DFT results

| Formula | Theory | Remark | E$_{step}$ − E$_{terrace}$ (adatom at the lower step edge) [eV] |
|---|---|---|---|
| a single Ag adatom at an A step (with a square microfacet) of Hf(0001) | DFT-PBEsol | - | -0.386 |
| Au monomer at an A step (square microfacet) on Zn(0001) | r2SCAN+rVV10 | - | -1.079 |
| a single Cr adatom at a close-packed step of Ag(100) | RPBE | - | -0.300 |
| single ruthenium adatom at the Si-substituted A step (square microfacet) of Ru(0001), Si in every third edge site | r2SCAN+rVV10 | functionals disagree on its spin; the slab's magnetism may be an artefact; the added element's arrangement is assumed | -1.153 |
| Ti monomer at an A step (square microfacet) on Cu(111) | r2SCAN+rVV10 | the adatom is metastable, as it's lower once it enters or rearranges the surface | -0.704 |
| single Al adatom at an In-substituted A-type step of Al(111), with every second edge atom replaced by In | RPBE | the adatom is metastable, as it's lower once it enters or rearranges the surface; the added element's arrangement is assumed | -0.445 |
| Cu monomer at an A step (square microfacet) on Zr(0001) | RPBE | the program warned about an electronic state; the slab's magnetism may be an artefact | -0.398 |